Simulation summary

DFT-PBEsol gives a (100)-oriented Pd7Au5 surface (space group C2/m) (12.8 Å thin film) a surface energy σ of 1.51 J/m2.

DFT (r2SCAN) predicts that Y5GaAl4 (space group P4/mmm) has a mean atomic volume of 23.2 Å^3/atom.

hybrid DFT (HSE06) predicts that Ti2TaNbO8 (space group Immm) (remark: doubtful: it includes the strain energy of another functional's geometry) has a formation energy from the elements of -2.94 eV atom⁻¹.

hybrid DFT (HSE06) predicts that the (10-10) surface of RhNiP (space group P-62m) (5.1 Å film) has a calculated band gap E_g of 0.00 eV.

BEEF-vdW predicts that a neutral Ge-on-In antisite in Sr5InGe2 (space group Fmmm) (32-atom cell) has an electronic DOS in a window of about ±0.4 eV centered on the Fermi energy of 0.718 states/eV per atom.

HSE06+D3(BJ) predicts that a two-dimensional (2D) nanosheet of CuV2F12 (space group P-1) (2L) has a largest single-site spin moment (m_max) of 0.849 Bohr magnetons.

hybrid DFT (HSE06) gives the (11-20) surface of Au2CuSn3 (space group P6322) (11.1 Å film) an electronic DOS in a window of about ±0.2 eV centered on the Fermi energy of 0.385 states/eV per atom.

DFT (r2SCAN) gives the (10-11) surface of YScO3 (space group R-3) (18.2 Å film) an EA of 1.15 eV.

DFT (LDA) predicts that Y2CoNiSn (space group Pm) (remark: doubtful: it includes the strain energy of another functional's geometry) has a mixing energy relative to Y2Ni2Sn and Y2Co2Sn in the Cmmm structure of -4.093 meV per atom.

rMS-RPBEl gives Zr2Fe8Si3Ge (space group Amm2) an electronic DOS in a window of about ±0.4 eV centered on the Fermi energy of 0.704 states/eV per atom, a spin polarization near the Fermi level of -7.84 % and a largest single-site spin moment (m_max) of 1.245 Bohr magnetons.

OFR2 predicts that Sc4ZrN4 (space group I4/m) has an electronic DOS in a window of about ±0.4 eV centered on the Fermi energy of 0.344 states/eV per atom.

DFT (r2SCAN) predicts that Bi5Sb3O14 (space group P-1) (remark: doubtful) has a direction-averaged hole mass m_h (harmonic mean) of 2.144 m0.